Computed values

Q: What does DFT-r2SCAN give for Ac4CoCl5(100) [Immm, no. 71] (slab thickness = 4.0 Å)?
A: The average nearest-neighbor distance is 2.769 Å, the slab thickness d between the centres of the outermost atoms is 2.623 Å and the closest atom–atom distance is 2.483 Å.

Task: estimate the DFT-PBEsol result for a (11-20) film of Sc2Ag2C (about 10 Å thick (on the ordered crystal's own axes), with Mg for the outermost Sc).
Answer: average nearest-neighbor distance 2.367 Å, thickness t measured between outermost atomic centres 7.928 Å and nearest-neighbour separation between a substitutional atom and the host film 2.132 Å

Q: What does DFT-r2SCAN give for Pb3SnS2Se2(110) [P4/mmm, no. 123] (slab thickness = 8.9 Å)?
A: The average nearest-neighbor distance is 2.903 Å, the slab thickness d between the centres of the outermost atoms is 6.000 Å and the closest atom–atom distance is 2.850 Å.

Q: What does DFT-PBEsol give for RbUAuSe3(110) [Cmcm, no. 63] (slab thickness = 11.9 Å)?
A: The average nearest-neighbor distance is 2.717 Å, the slab thickness d between the centres of the outermost atoms is 10.81 Å and the closest atom–atom distance is 2.454 Å.

Task: estimate the DFT-PBEsol result for the (11-20) surface of Co3PtPd [R3m] (7.9 Å film).
Answer: average nearest-neighbor distance 2.425 Å, slab thickness d between the centres of the outermost atoms 6.729 Å and closest atom–atom distance 2.285 Å

Q: What does DFT-r2SCAN give for ordered Hf2.5Zr0.5Co2(110) [P4/mmm, no. 123] (slab thickness = 8.9 Å)?
A: The average nearest-neighbor distance is 2.653 Å, the slab thickness d between the centres of the outermost atoms is 6.780 Å and the closest atom–atom distance is 2.540 Å.

Q: What does DFT-r2SCAN give for TaIr(001) [Pmma, no. 51] (slab thickness = 9.6 Å)?
A: The average nearest-neighbor distance is 2.707 Å, the slab thickness d between the centres of the outermost atoms is 7.551 Å and the closest atom–atom distance is 2.681 Å.

Task: estimate the DFT-HSE06 result for Y2Ge3N4O3(100) [P-421m, no. 113] (slab thickness = 11.7 Å).
Answer: average nearest-neighbor distance 1.872 Å, slab thickness d between the centres of the outermost atoms 10.73 Å and closest atom–atom distance 1.740 Å

Q: What does DFT-r2SCAN give for Ba2PtCu(11-20) [R3m, no. 160] (slab thickness = 6.7 Å)?
A: The average nearest-neighbor distance is 2.833 Å, the slab thickness d between the centres of the outermost atoms is 4.501 Å and the closest atom–atom distance is 2.455 Å.

Q: What does DFT-PBEsol give for SrSnS2(100) [Pmn21, no. 31] (slab thickness = 10.4 Å)?
A: The average nearest-neighbor distance is 2.716 Å, the slab thickness d between the centres of the outermost atoms is 8.209 Å and the closest atom–atom distance is 2.450 Å.

Q: What does DFT-HSE06 give for AcBr2I(001) [Cmcm, no. 63] (slab thickness = 9.5 Å)?
A: The average nearest-neighbor distance is 3.211 Å, the slab thickness d between the centres of the outermost atoms is 8.385 Å and the closest atom–atom distance is 3.102 Å.

Q: What does DFT-r2SCAN give for L10 PdCd(110) (slab thickness = 4.2 Å)?
A: The average nearest-neighbor distance is 2.778 Å, the slab thickness d between the centres of the outermost atoms is 2.491 Å and the closest atom–atom distance is 2.756 Å.

Task: estimate the DFT-HSE06 result for the (100) surface of Mg3ZnO4 [Imm2] (8.7 Å film).
Answer: average nearest-neighbor distance 1.974 Å, slab thickness d between the centres of the outermost atoms 7.029 Å and closest atom–atom distance 1.934 Å

Task: estimate the DFT-HSE06 result for the (110) surface of Zn2SnO4 [Cmmm] (14.4 Å film).
Answer: average nearest-neighbor distance 1.947 Å, slab thickness d between the centres of the outermost atoms 12.21 Å and closest atom–atom distance 1.890 Å

Q: What does DFT-PBEsol give for a (100)-oriented slab of LaTaGe (film thickness ~8 Å, plane indexed on the ordered lattice, Sc replacing the outermost La atoms)?
A: The average nearest-neighbor distance is 2.754 Å, the thickness t measured between outermost atomic centres is 6.224 Å and the nearest-neighbour separation between a substitutional atom and the host film is 2.806 Å.

Q: What does DFT-HSE06 give for cesium manganese bromide(10-10) [P63/mmc, no. 194] (slab thickness = 13.1 Å) (remark: not the ground state)?
A: The average nearest-neighbor distance is 2.902 Å, the slab thickness d between the centres of the outermost atoms is 11.01 Å and the closest atom–atom distance is 2.667 Å.